DFT results

r²SCAN predicts that tetragonal TbSF (P4/nmm, #129) (remark: 4f moments left out) has a magnetic moment of 0.00 μB/atom. r²SCAN gives rhombohedral HgCd2O3 (R-3m, #166) a magnetic moment of 0.00 μB/atom. r²SCAN predicts that trigonal SrZrTeO6 (P312, #149) has a magnetic moment of 0.00 μB/atom. r²SCAN predicts that tetragonal GdFe2Ge2 (I4/mmm, #139) (remark: the magnetic order is undecided) has a magnetic moment of 2.47 μB/atom. r²SCANh predicts that RaSrZr2O6 (P4/mmm) has a magnetic moment of 0.00 μB/atom. r²SCAN gives FeSn4 (P4/mmm) a magnetic moment of 0.00 μB/atom. r²SCAN gives La3TlC (Pm-3m) a magnetic moment of 0.00 μB/atom. r²SCANh gives cubic Y2O3 (Ia-3, #206) a magnetic moment of 0.00 μB/atom. r²SCAN gives cubic Ru3Ge7 (Im-3m, #229) a magnetic moment of 0.00 μB/atom. HSE06+D3 gives tetragonal In8Se (I4/mmm, #139) a magnetic moment of 0.00 μB/atom. r²SCAN gives ε-VO(PO4) (Cc, #9) a magnetic moment of 0.00 μB/atom. r²SCAN gives hexagonal CaBeP (P6_3/mmc, #194) a magnetic moment of 0.00 μB/atom. r²SCAN+rVV10 predicts that monoclinic AgCd2GaSe4 (Cm, #8) has a magnetic moment of 0.00 μB/atom. r²SCAN+rVV10 predicts that tetragonal Mg5SeS4 (I4/mmm, #139) has a magnetic moment of 0.00 μB/atom. r²SCAN+rVV10 gives monoclinic Mg2GeSiN4 (Pc, #7) a magnetic moment of 0.00 μB/atom. r²SCAN gives rhombohedral Sc3AlO6 (R-3, #148) a magnetic moment of 0.00 μB/atom.